Task: estimate the r2SCAN+rVV10 result for EtSH adsorbed on AlN(0001), with OH on three in four of the top Al atoms and H2O on the rest (associative (non-dissociative) adsorption at 1.00 nm⁻²) (remark: the slab has an unscreened polarization field; the surface is metastable, as it has a lower form).
Answer: shortest H-bond distance r(H···O), adsorbate S-H donor 2.04 Å and maximum change in S–H bond length upon adsorption 0.010 Å

Q: What does r2SCAN+rVV10 give for MeOH adsorbed on β-Si3N4(0001) with 6.0 Si-H and 6.0 NH per nm² (coverage 0.67 per nm², intact)?
A: The shortest H-bond distance r(H···N), adsorbate O-H donor is 2.06 Å, the maximum change in O–H bond length upon adsorption is 0.015 Å, the maximum change in C–H bond length upon adsorption is 0.008 Å and the maximum change in C–O bond length upon adsorption is 0.001 Å.

Q: What does r2SCAN+rVV10 give for SiH2(NHtBu)2 adsorbed on Si0.5Ge0.5(100), with OH on each dimer's Si and H on its Ge, on alternate sides of the row (associative (non-dissociative) adsorption at 0.41 nm⁻²) (remark: one random arrangement of the alloy)?
A: The smallest H-acceptor separation among surface-donated O-H···N hydrogen bonds is 1.79 Å, the maximum change in C–N bond length upon adsorption is 0.038 Å, the maximum change in Si–N bond length upon adsorption is 0.034 Å and the maximum change in N–H bond length upon adsorption is 0.011 Å.